* PbGe₄SeTe₄ (I4/mmm, tetragonal): HISS theoretical smallest direct gap 0.774 eV, hole mass (harmonic mean over directions) 0.062 m_e
* WNbS₂Te₂ (Cm, monoclinic): LAK density of states within about 0.4 eV of the Fermi level 0.426 states/eV per atom
* BiNO2F6 (Cmmm), at 6 GPa: HSE06+BSE binding energy of the lowest direct exciton 2.653 eV, energy of the lowest bright exciton 3.252 eV, refractive index at 589 nm with excitons 1.695
* Y₂GaAl (Fm3̄m, cubic): MACE-MPA-0 (machine-learned potential) energy of formation -0.5 eV/atom
* LaGaOSe₂ (Pca2₁, orthorhombic): r²SCAN energy of formation -2.1 eV/atom
* MgCd₃O₄ (P4̄3m, cubic), under uniaxial strain of -0.75% in the [110] direction: MACE-MPA-0+D3(BJ) (machine-learned potential) energy relative to the unstrained cell 0.165 meV/atom, uniaxial stress, positive in tension -0.468 GPa
* TlBr₂I (P6₃/mmc, hexagonal): DFT-LDA volume 45 Å³/atom
* CsK₂InCl₆ (R3, rhombohedral): DFT-LDA mean electron mass 0.77 m_e